Computed values

TiCo$_2$Be [R$\bar{3}$m] / r2SCAN meta-GGA (remark: the magnetic order is undecided) / max. atomic moment: 1.37 μ_B / saturation magnetic polarisation J$_s$: 0.49 T / magnitude of the spin polarization at the Fermi level: 44 % / energetic preference for ferromagnetism over the lowest-lying alternative ordering: 1 meV per magnetic atom
Zr$_5$TiN$_2$ [Pmma], ISPIN = 1 / r2SCAN meta-GGA / ΔE$_f$: -1.0 eV atom⁻¹
CsCr$_2$F$_6$ [Imma] / r2SCAN meta-GGA / magnetic moment per atom: 0.8 Bohr magnetons per atom
Nb3Fe8Zn [R3m] / PBEsol+DMFT at 600 K with a fixed double counting, paramagnetic / PM-state E$_{gap}$ (DMFT): 0.0 eV / largest instantaneous local magnetic moment along one axis from DMFT: 2.65 μ_B / largest long-time local moment (z component, paramagnetic DMFT): 2.33 μ_B
LaVAl$_2$ [R$\bar{3}$m] / r2SCAN meta-GGA / ΔE$_f$: -0.4 eV atom⁻¹
Mn$_2$VTe$_5$ [P1] / r²SCAN+rVV10 / ΔE$_f$: -0.5 eV atom⁻¹
Fe$_3$NS$_2$ [C2] / r2SCAN meta-GGA / magnetic moment per atom: 0.0 Bohr magnetons per atom
Rh$_3$Be$_2$As [P$\bar{3}$m1] / r2SCAN meta-GGA / volume per atom: 12 Å^3/atom